## AlBP2 in C2/m, #12
rev-vdW-DF2 results
atomic volume: 15.8 Å³/atom